Simulation summary

compound & symmetry & system & theory & calculated band gap [eV] & experiment \\
\hline
NbAl3 & Pm-3m & - & vdW-DF & 0.00 & NbAl3 (phase not stated): band gap 0 eV (metallic, no gap) \\
Zr$_{4}$GeSi(101) & P4/mcc & 4.1 Å thick & HISS & 0.00 & - \\